Simulation summary

At the SOGGA level, BaIrAs2(001) [Cmcm] (6.8 Å thick layer) (remark: doubtful: it includes the strain energy of another functional's geometry) shows a surface energy of 0.89 J/m2.
According to DFT-PBEsol, Co5Pd3(11-20) [P3m1] (5.2 Å thick layer) has a mean distance to the nearest neighbour of 2.385 Å, a distance between the film's outermost nuclei of 4.200 Å and a shortest distance between two atoms of 2.285 Å.
At the HISS level, BaScAuSe3(010) [P2_1/m] (6.1 Å thick layer) shows a calculated band gap of 2.15 eV.
According to OFR2, Ta4Nb3 [P6/mmm] has a density of states within about 0.4 eV of the Fermi level of 0.974 states/eV per atom.
According to HISS, a sheet of HfTi2VSe8 [P2/m] (1 layer) (remark: doubtful: this k-mesh is coarse for a metal) has a work function of 6.47 eV.
At the DFT-r2SCAN level, Bi_Si in Ni3Si [Pm-3m] (substituted fraction x = 1/8) shows a density of states within about 0.4 eV of the Fermi level of 0.579 states/eV per atom.
At the TM level, 1T-NbS2 [P-3m1] shows a density of states within about 0.4 eV of the Fermi level of 0.529 states/eV per atom.
At the r2SCAN+SOC level, Ba_Sr in beta-SrSi2 [I4_1/amd] (substituted fraction x = 1/10) shows a density of states within about 0.4 eV of the Fermi level of 0.288 states/eV per atom.